Calculations on L12-ordered Ni3Co (under biaxial strain of +1.6% in the (001) plane) with HSE06 (remark: doubtful: the cells may be in different spin or electronic states, so their differences needn't come from the stated change; without LO-TO splitting) yield a top optical phonon of 302 cm-1.

With PBEsol, we obtain for ZrVBi (I4/mmm) a lowest optical phonon at the zone centre (negative if imaginary) of 76.93 cm⁻¹.